DFT results

monoclinic CdF11NaZr2 [C2/m]
functional: r²SCAN shifted to the HSE06 gap
zero-frequency electronic refractive index: 1.46
ε∞: 2.15
refractive index at a wavelength of 589 nm: 1.47
optical birefringence (λ → ∞): 0.026
Δn at 589 nm: 0.028
Vd: 76

orthorhombic CdMg2S3 [Fdd2]
functional: r²SCAN shifted to the HSE06 gap
zero-frequency electronic refractive index: 2.07
ε∞: 4.28
refractive index at a wavelength of 589 nm: 2.14
optical birefringence (λ → ∞): 0.004
Δn at 589 nm: 0.006
Vd: 19

BaAg2TiO4 [I222]
functional: r²SCAN shifted to the HSE06 gap
zero-frequency electronic refractive index: 2.11
ε∞: 4.44
refractive index at a wavelength of 589 nm: 2.18
optical birefringence (λ → ∞): 0.022
Δn at 589 nm: 0.026
photon energy hν at the 1 per micron onset of direct absorption: 3.51 eV

monoclinic Ba2NdO6Ru [C2/m]
functional: r²SCAN shifted to the HSE06 gap
zero-frequency electronic refractive index: 2.24
ε∞: 5.03
refractive index at a wavelength of 589 nm: 2.37
optical birefringence (λ → ∞): 0.027
Δn at 589 nm: 0.047
photon energy hν at the 1 per micron onset of direct absorption: 2.97 eV

monoclinic Cl6CrCuNa [C2]
functional: r²SCAN+U shifted to the HSE06 gap
zero-frequency electronic refractive index: 1.84
ε∞: 3.40
refractive index at a wavelength of 589 nm: 1.90
optical birefringence (λ → ∞): 0.141
Δn at 589 nm: 0.179
photon energy hν at the 1 per micron onset of direct absorption: 3.13 eV

orthorhombic BrHHg2O2 [Cmmm]
functional: r²SCAN shifted to the HSE06 gap
zero-frequency electronic refractive index: 2.06
ε∞: 4.23
refractive index at a wavelength of 589 nm: 2.15
optical birefringence (λ → ∞): 0.242
Δn at 589 nm: 0.240
photon energy hν at the 1 per micron onset of direct absorption: 2.60 eV

triclinic FeO11V3Zn2 [P-1]
functional: r²SCAN+U shifted to the HSE06 gap
zero-frequency electronic refractive index: 2.17
ε∞: 4.69
refractive index at a wavelength of 589 nm: 2.26
optical birefringence (λ → ∞): 0.074
Δn at 589 nm: 0.080
Vd: 17

monoclinic NbO4V [C2]
functional: r²SCAN+U shifted to the HSE06 gap
zero-frequency electronic refractive index: 2.39
ε∞: 5.69
refractive index at a wavelength of 589 nm: 2.61
optical birefringence (λ → ∞): 0.265
Δn at 589 nm: 0.490
photon energy hν at the 1 per micron onset of direct absorption: 1.13 eV

orthorhombic FeMg3O4 [Fmmm]
functional: r²SCAN+U shifted to the HSE06 gap
zero-frequency electronic refractive index: 1.83
ε∞: 3.35
refractive index at a wavelength of 589 nm: 1.86
optical birefringence (λ → ∞): 0.040
Δn at 589 nm: 0.047
Vd: 39

monoclinic Ba3MoO9Y2 [C2/c]
functional: r²SCAN shifted to the HSE06 gap
zero-frequency electronic refractive index: 2.11
ε∞: 4.45
refractive index at a wavelength of 589 nm: 2.18
optical birefringence (λ → ∞): 0.012
Δn at 589 nm: 0.010
Vd: 19

Cs2SrP2O7 [C2/c]
functional: r²SCAN shifted to the HSE06 gap
zero-frequency electronic refractive index: 1.62
ε∞: 2.64
refractive index at a wavelength of 589 nm: 1.64
optical birefringence (λ → ∞): 0.030
Δn at 589 nm: 0.032
Vd: 72

rhombohedral NpS8Tl3Y3 [R-3m]
functional: r²SCAN+rVV10 shifted to the HSE06 gap
zero-frequency electronic refractive index: 2.44
ε∞: 5.94
refractive index at a wavelength of 589 nm: 2.60
optical birefringence (λ → ∞): 0.003
Δn at 589 nm: 0.015
photon energy hν at the 1 per micron onset of direct absorption: 2.43 eV

trigonal F6KMoSr [P-31c]
functional: r²SCAN+U shifted to the HSE06 gap
zero-frequency electronic refractive index: 1.47
ε∞: 2.16
refractive index at a wavelength of 589 nm: 1.48
optical birefringence (λ → ∞): 0.031
Δn at 589 nm: 0.033
Vd: 67

trigonal NaDy(SO4)2·H2O [P3_121]
functional: r²SCAN shifted to the HSE06 gap
zero-frequency electronic refractive index: 1.61
ε∞: 2.59
refractive index at a wavelength of 589 nm: 1.62
optical birefringence (λ → ∞): 0.037
Δn at 589 nm: 0.039
Vd: 78

Hg2TeBr3 [P21/c]
functional: r²SCAN+rVV10 shifted to the HSE06 gap
zero-frequency electronic refractive index: 2.45
ε∞: 6.02
refractive index at a wavelength of 589 nm: 2.68
optical birefringence (λ → ∞): 0.241
Δn at 589 nm: 0.316
photon energy hν at the 1 per micron onset of direct absorption: 2.84 eV

K2Ti(IO3)6 [R-3]
functional: r²SCAN shifted to the HSE06 gap
zero-frequency electronic refractive index: 2.03
ε∞: 4.14
refractive index at a wavelength of 589 nm: 2.10
optical birefringence (λ → ∞): 0.046
Δn at 589 nm: 0.040
Vd: 21

monoclinic Ca5N5Pa [C2/m]
functional: r²SCAN shifted to the HSE06 gap
zero-frequency electronic refractive index: 2.55
ε∞: 6.50
refractive index at a wavelength of 589 nm: 2.63
optical birefringence (λ → ∞): 0.154
Δn at 589 nm: 0.413
photon energy hν at the 1 per micron onset of direct absorption: 1.24 eV

monoclinic C8H8BrNO2 [P2_1]
functional: r²SCAN+rVV10 shifted to the HSE06 gap
zero-frequency electronic refractive index: 1.80
ε∞: 3.26
refractive index at a wavelength of 589 nm: 1.87
optical birefringence (λ → ∞): 0.379
Δn at 589 nm: 0.433
Vd: 15

monoclinic CmTaO4 [C2/c]
functional: r²SCAN shifted to the HSE06 gap
zero-frequency electronic refractive index: 2.07
ε∞: 4.30
refractive index at a wavelength of 589 nm: 2.11
optical birefringence (λ → ∞): 0.079
Δn at 589 nm: 0.086
Vd: 43

rhombohedral Hf2MgO6Rb2 [R-3]
functional: r²SCAN shifted to the HSE06 gap
zero-frequency electronic refractive index: 1.80
ε∞: 3.22
refractive index at a wavelength of 589 nm: 1.82
optical birefringence (λ → ∞): 0.079
Δn at 589 nm: 0.084
Vd: 47

hexagonal BaIn2O7Zn3 [P6_3mc]
functional: r²SCAN shifted to the HSE06 gap
zero-frequency electronic refractive index: 1.96
ε∞: 3.84
refractive index at a wavelength of 589 nm: 2.04
optical birefringence (λ → ∞): 0.004
Δn at 589 nm: 0.002
photon energy hν at the 1 per micron onset of direct absorption: 2.73 eV

monoclinic KMo2S4 [P2]
functional: r²SCAN shifted to the HSE06 gap
zero-frequency electronic refractive index: 3.38
ε∞: 11.4
refractive index at a wavelength of 589 nm: 3.07
optical birefringence (λ → ∞): 1.563
Δn at 589 nm: 0.715
photon energy hν at the 1 per micron onset of direct absorption: 1.14 eV

NaAgAl2Te4 [I-4]
functional: r²SCAN+rVV10 shifted to the HSE06 gap
zero-frequency electronic refractive index: 2.52
ε∞: 6.33
refractive index at a wavelength of 589 nm: 2.75
optical birefringence (λ → ∞): 0.059
Δn at 589 nm: 0.053
photon energy hν at the 1 per micron onset of direct absorption: 2.65 eV

triclinic BeK4O3 [P-1]
functional: r²SCAN shifted to the HSE06 gap
zero-frequency electronic refractive index: 1.64
ε∞: 2.69
refractive index at a wavelength of 589 nm: 1.67
optical birefringence (λ → ∞): 0.020
Δn at 589 nm: 0.025
Vd: 28